cubic HfO₂ by r2SCAN => lattice parameter along the a axis 5.034 Å, ρ_calc 10.96 g/cm^3, avg. NN distance r_NN 2.180 Å [measured: a = 5.11 Å (cubic), density 10.3 g/cm³ (fluorite, high-temperature phase)]
ordered PtGe₀.₂₅Si₀.₇₅ (#6) by PBE => lattice parameter along the a axis 5.709 Å, unit-cell edge length b 3.648 Å, unit-cell parameter c 6.052 Å, ρ_calc 12.35 g/cm^3, avg. NN distance r_NN 2.446 Å, conventional-cell β 90.16 °
Cu2ZnSnSe4 (Fmm2) by r2SCAN => lattice parameter along the a axis 8.049 Å, unit-cell edge length b 8.050 Å, unit-cell parameter c 11.42 Å, ρ_calc 5.629 g/cm^3, avg. NN distance r_NN 2.439 Å [measured: Cu2ZnSnSe4 (tetragonal, I-4): density 5.671 g/cm³ (single crystal, grown by Bridgman method, X-ray density)]
B2 TiPt (Pm-3m) by PBEsol => lattice parameter along the a axis 3.139 Å, ρ_calc 13.04 g/cm^3, avg. NN distance r_NN 2.718 Å, minimum first-shell coordination distance d_min of Pt 2.718 Å, longest center-to-vertex distance in the Pt coordination polyhedron 2.718 Å [measured: a = 3.192 Å (B2)]
Li2InPb (Fm-3m) by PBEsol => lattice parameter along the a axis 6.848 Å, ρ_calc 6.949 g/cm^3, avg. NN distance r_NN 2.965 Å
TiNI, atomically thin sheet, uniaxial strain of +1% parallel to the shortest primitive vector by PBEsol => lattice parameter along the a axis 3.528 Å, unit-cell edge length b 3.933 Å, avg. NN distance r_NN 2.269 Å, geometric thickness (center to center of the outermost atoms) 5.721 Å, minimum first-shell coordination distance d_min of N 1.999 Å, longest center-to-vertex distance in the N coordination polyhedron 2.023 Å
Ga₂AlPAs₂ (#5), (001)-plane biaxial strain: +2.25% by PBEsol => lattice parameter along the a axis 5.721 Å, unit-cell edge length b 17.15 Å, unit-cell parameter c 5.473 Å, ρ_calc 4.296 g/cm^3, avg. NN distance r_NN 2.415 Å, minimum first-shell coordination distance d_min of As 2.462 Å
Hf₂Ti₂NbN₅ (#160), (0001)-plane biaxial strain: +1% by PBE => lattice parameter along the a axis 3.147 Å, unit-cell parameter c 37.81 Å, ρ_calc 9.460 g/cm^3, avg. NN distance r_NN 2.199 Å, minimum first-shell coordination distance d_min of Hf 2.213 Å, longest center-to-vertex distance in the Hf coordination polyhedron 2.264 Å
SnSb (#123) by PBE => lattice parameter along the a axis 4.385 Å, unit-cell parameter c 9.272 Å, ρ_calc 6.719 g/cm^3, avg. NN distance r_NN 3.089 Å [measured: SnSb (B1, Fm-3m): density 6.94 g/cm³]
Ge3Hf3N8 (P-6), -2% biaxial strain in the (0001) plane by r2SCAN => lattice parameter along the a axis 8.341 Å, unit-cell parameter c 3.295 Å, ρ_calc 7.238 g/cm^3, avg. NN distance r_NN 1.889 Å, minimum first-shell coordination distance d_min of Ge 1.823 Å, longest center-to-vertex distance in the Ge coordination polyhedron 1.909 Å
SbGaSe2Te (Cm), +2% biaxial strain in the (100) plane by PBE+D3(BJ) => lattice parameter along the a axis 18.23 Å, unit-cell edge length b 4.022 Å, unit-cell parameter c 7.043 Å, ρ_calc 6.176 g/cm^3, avg. NN distance r_NN 2.720 Å, minimum first-shell coordination distance d_min of Sb 2.760 Å
HfZrTi₂W₈ (#156), (0001)-plane biaxial strain: -2.4% by PBE => lattice parameter along the a axis 5.253 Å, unit-cell parameter c 8.809 Å, ρ_calc 14.48 g/cm^3, avg. NN distance r_NN 2.762 Å, minimum first-shell coordination distance d_min of Hf 3.083 Å, longest center-to-vertex distance in the Hf coordination polyhedron 3.344 Å